DFT results

Task: estimate the r2SCAN+rVV10 result for Cmcm TaB(010) on F-43m NbRuSb(110).
Answer: minimum distance across the interface d_min 2.53 Å and potential step due to the interface dipole 0.449 eV

Q: What does r2SCAN+rVV10 with HSE06 band edges give for a BaSnO3(100)/PbS(100) stack?
A: The VBO (film relative to the substrate) is -2.52 eV and the CBO (film relative to the substrate) is -0.379 eV.

Task: estimate the r2SCAN+rVV10 result for Mg(0001) on a Cr3Si(111) substrate.
Answer: work of interfacial separation 2.80 J/m2, minimum distance across the interface d_min 2.72 Å and contact potential difference (CPD) -0.285 eV

Q: What does r2SCAN+rVV10 with HSE06 band edges give for a CuGaO2(01-12)/ZnIn2Te4(100) stack?
A: The VBO (film relative to the substrate) is 0.309 eV and the CBO (film relative to the substrate) is 1.30 eV.

Q: What does r2SCAN give for the (01-15) surface of MgZrO3 (space group R3c)?
A: The surface energy is 1.8 J/m2.

Q: What does r2SCAN+rVV10 give for Ag(111) on a Pd3Te2(110) substrate?
A: The work of interfacial separation is 1.80 J/m2, the minimum distance across the interface d_min is 2.67 Å and the contact potential difference (CPD) is -0.542 eV.

Q: What does r2SCAN+rVV10 with HSE06 band edges give for a ZnSe2(110)/AgGaTe2(110) stack?
A: The VBO (film relative to the substrate) is -0.289 eV and the CBO (film relative to the substrate) is 0.305 eV.

Q: What does r2SCAN give for the tetragonal YThN2(210) surface (space group P4/mmm, #123)?
A: The surface energy is 1.4 J/m2.

Task: estimate the r2SCAN+rVV10 with HSE06 band edges result for Fm-3m Pd(110) on I-42d CdSnP2(110) (remark: this method failed a lab check: a barrier's change between two metals on one substrate).
Answer: Schottky barrier to the conduction band 0.534 eV and Schottky barrier to the valence band 0.665 eV

Q: What does r2SCAN+rVV10 give for Ti3Al(10-10) on a FeAl3Si2(100) substrate?
A: The work of interfacial separation is 3.56 J/m2, the minimum distance across the interface d_min is 2.47 Å and the contact potential difference (CPD) is -0.960 eV.

Q: What does r2SCAN+rVV10 with HSE06 band edges give for an YCrO3(001)/Sb2S3(100) stack?
A: The VBO (film relative to the substrate) is -0.542 eV and the CBO (film relative to the substrate) is 2.11 eV.

Task: estimate the r2SCAN+rVV10 with HSE06 band edges result for the InSe monolayer/TiS2 interface (remark: this method failed a lab check: a barrier's change between two contacts, against spectra).
Answer: Schottky barrier to the conduction band 1.71 eV and Schottky barrier to the valence band 0.701 eV

Q: What does HSE06 with spin–orbit coupling give for the InGaAs (31.25% In)/AlGaAs (18.75% Al) heterojunction, pseudomorphic on GaAs(001)?
A: The CBO (second layer relative to the first layer) is 0.414 eV, the VBO (first layer relative to the second layer) is 0.242 eV, the calculated energy gap of the first layer is 0.878 eV and the calculated energy gap of the second layer is 1.53 eV.

Q: What does r2SCAN+rVV10 give for Ir2P(100) on a Ba3In2O6(001) substrate (remark: this method failed a lab check: work of separation)?
A: The work of interfacial separation is 1.61 J/m2.

Task: estimate the r2SCAN+rVV10 with HSE06 band edges result for a TiO2(101) (I41/amd)/PbTi3O7(100) stack.
Answer: VBO (film relative to the substrate) -1.67 eV and CBO (film relative to the substrate) -1.36 eV

Task: estimate the r2SCAN+rVV10 result for NdCd(110) on a PtS(101) substrate.
Answer: minimum distance across the interface d_min 2.62 Å and potential step due to the interface dipole -1.46 eV